Simulation summary

TaSi2 (tantalum disilicide) (P6_222), Ge diffusion via vacancies, replacing silicon, paired with a vacancy on the Si sublattice, rich limits from elemental solids or vacancy formation energy falling to zero, secondary compounds ignored by RPBE on r²SCAN geometries (remark: the same calculation in r2SCAN missed its lab check; diffusion in real samples may be far faster) → activation energy for diffusion including vacancy formation in the tantalum-rich limit 1.81 eV, activation energy for diffusion including vacancy formation in the silicon-rich limit 2.48 eV
aqueous half-reaction [FeF4(H2O)2]⁻ + e⁻ ⇌ [FeF4(H2O)2]²⁻ by PBE0-D3(BJ)/SMD//B3LYP-D4 with 12 explicit outer waters (remark: the method's mean absolute error on like measurements is 0.19 V; a structure keeps a stray imaginary mode) → E°_red (vs. SHE) 0.04 V